r²SCAN+U+rVV10 gives Mn2I5Br (space group Pm) a Mn–Br nearest-neighbor distance of 2.60 Å and a Mn–I nearest-neighbor distance of 2.85 Å.
r2SCAN predicts that platinum digermanide (space group P-1) has a Ge–Ge nearest-neighbor distance of 2.46 Å and a Pt–Ge nearest-neighbor distance of 2.53 Å.
r2SCAN predicts that the barium cerium manganese nitride BaCe2MnN4 (space group Cmcm) has a Mn–N nearest-neighbor distance of 1.98 Å, a Ce–N nearest-neighbor distance of 2.34 Å and a Ba–N nearest-neighbor distance of 2.93 Å.
r2SCAN predicts that Sr2Ni12P7 (space group P-6) has a Ni–P nearest-neighbor distance of 2.14 Å and a Sr–P nearest-neighbor distance of 2.93 Å.
r²SCAN+U+rVV10 predicts that MnIn2Br6Cl2 (space group C2/m) has an In–Cl nearest-neighbor distance of 2.42 Å, an In–Br nearest-neighbor distance of 2.46 Å and a Mn–Cl nearest-neighbor distance of 2.57 Å.
r²SCAN+U gives CsPuHBr6 (space group P1) a H–Br nearest-neighbor distance of 1.52 Å, a Pu–Br nearest-neighbor distance of 2.70 Å and a Cs–Br nearest-neighbor distance of 3.73 Å.
r²SCAN+rVV10 predicts that C2H6Br2SSe (space group P21/c) has a C–H nearest-neighbor distance of 1.09 Å, a C–S nearest-neighbor distance of 1.79 Å, a Se–S nearest-neighbor distance of 2.28 Å and a Se–Br nearest-neighbor distance of 2.49 Å.
r2SCAN gives Ba2Zn4Ga3Si (space group P-4m2) a Zn–Ga nearest-neighbor distance of 2.62 Å, a Zn–Si nearest-neighbor distance of 2.62 Å and a Ba–Zn nearest-neighbor distance of 3.42 Å.
r2SCAN gives Au4Zn4Sn intermetallic (space group I4/m) a Zn–Zn nearest-neighbor distance of 2.57 Å, an Au–Zn nearest-neighbor distance of 2.60 Å and a Zn–Sn nearest-neighbor distance of 3.02 Å.
r²SCAN+rVV10 gives NH4OsCl6 (space group P-1) a N–H nearest-neighbor distance of 1.03 Å and an Os–Cl nearest-neighbor distance of 2.29 Å.
r²SCAN+rVV10 predicts that KHgSbSe3 (space group P21/m) has a Sb–Se nearest-neighbor distance of 2.59 Å, a Hg–Se nearest-neighbor distance of 2.67 Å and a K–Se nearest-neighbor distance of 3.32 Å.
r²SCAN+rVV10 predicts that Bi2Cu2InO4Se2 (space group I4/mmm) has a Bi–O nearest-neighbor distance of 2.22 Å, an In–O nearest-neighbor distance of 2.31 Å and a Cu–Se nearest-neighbor distance of 2.44 Å.
r²SCAN+rVV10 predicts that RbCoTiTe3 (space group P21/m) has a Co–Te nearest-neighbor distance of 2.58 Å, a Ti–Te nearest-neighbor distance of 2.70 Å and a Rb–Te nearest-neighbor distance of 3.55 Å.
r2SCAN gives the lead niobium sulfide PbNb3S6 (space group P63/mcm) a Nb–S nearest-neighbor distance of 2.48 Å and a Pb–S nearest-neighbor distance of 2.93 Å.
r²SCAN+U gives CoInF6 (space group P-1) a Co–F nearest-neighbor distance of 1.90 Å and an In–F nearest-neighbor distance of 2.07 Å.
r²SCAN+rVV10 predicts that the sodium dysprosium bismuth selenide Na3DyBi2Se6 (space group C2/m) has a Dy–Se nearest-neighbor distance of 2.87 Å, a Bi–Se nearest-neighbor distance of 2.93 Å and a Na–Se nearest-neighbor distance of 2.99 Å.
r²SCAN+rVV10 gives K3Al2Bi3 intermetallic (space group Cmcm) an Al–Bi nearest-neighbor distance of 2.74 Å and a K–Bi nearest-neighbor distance of 3.48 Å.
r²SCAN+U+rVV10 predicts that CsRb2WCl8 (space group P-1) has a W–Cl nearest-neighbor distance of 2.32 Å, a Rb–Cl nearest-neighbor distance of 3.16 Å and a Cs–Cl nearest-neighbor distance of 3.29 Å.
r2SCAN gives Sr6Zn5In intermetallic (space group Cmmm) a Sr–Zn nearest-neighbor distance of 3.34 Å and a Sr–In nearest-neighbor distance of 3.43 Å.
r²SCAN+rVV10 gives Y3SnSe2 (space group C2/c) an Y–Se nearest-neighbor distance of 2.93 Å and an Y–Sn nearest-neighbor distance of 2.97 Å.
r2SCAN gives lanthanum fluoride molybdate (space group P21/c) a Mo–O nearest-neighbor distance of 1.73 Å and a La–F nearest-neighbor distance of 2.34 Å.
r2SCAN predicts that the calcium aluminum phosphide Ca3AlP3 (space group P21/c) has an Al–P nearest-neighbor distance of 2.34 Å and a Ca–P nearest-neighbor distance of 2.82 Å.
r²SCAN+rVV10 gives the rubidium manganese gold sulfide RbMnAuS2 (space group Cmme) an Au–S nearest-neighbor distance of 2.33 Å, a Mn–S nearest-neighbor distance of 2.42 Å and a Rb–S nearest-neighbor distance of 3.37 Å.
r2SCAN predicts that the thorium molybdenum sulfide ThMo6S8 (space group R-3) has a Mo–S nearest-neighbor distance of 2.41 Å and a Th–S nearest-neighbor distance of 2.77 Å.
r2SCAN gives Ni3Rh2Pt3 intermetallic (space group Immm) a Ni–Rh nearest-neighbor distance of 2.63 Å and a Ni–Pt nearest-neighbor distance of 2.64 Å.
r2SCAN predicts that ordered AgGa0.5Al1.5 (space group P63/mmc) has an Ag–Al nearest-neighbor distance of 2.76 Å and a Ga–Al nearest-neighbor distance of 2.76 Å.
r2SCAN predicts that Ba3SrCa2 intermetallic (space group P4/mmm) has a Ba–Ca nearest-neighbor distance of 4.14 Å and a Ba–Sr nearest-neighbor distance of 4.28 Å.
r²SCAN+U predicts that the strontium calcium chromium fluoride SrCaCrF7 (space group Pnma) has a Cr–F nearest-neighbor distance of 1.88 Å, a Ca–F nearest-neighbor distance of 2.26 Å and a Sr–F nearest-neighbor distance of 2.43 Å.
r²SCAN+rVV10 gives Cs3Sb2I6Cl3 (space group P-3m1) a Sb–Cl nearest-neighbor distance of 2.86 Å, a Sb–I nearest-neighbor distance of 2.87 Å, a Cs–Cl nearest-neighbor distance of 3.79 Å and a Cs–I nearest-neighbor distance of 3.99 Å.
r2SCAN predicts that Nb2O3F3 (space group R-3m) has a Nb–O nearest-neighbor distance of 1.88 Å and a Nb–F nearest-neighbor distance of 2.10 Å.
r2SCAN predicts that the calcium lanthanum germanide Ca3La3Ge4 (space group Amm2) has a Ge–Ge nearest-neighbor distance of 2.56 Å, a Ca–Ge nearest-neighbor distance of 3.12 Å and a La–Ge nearest-neighbor distance of 3.23 Å.
r2SCAN gives BaSr7Ca5 intermetallic (space group Imm2) a Ca–Ca nearest-neighbor distance of 3.81 Å, a Sr–Ca nearest-neighbor distance of 3.95 Å, a Sr–Sr nearest-neighbor distance of 4.03 Å and a Ba–Sr nearest-neighbor distance of 4.69 Å.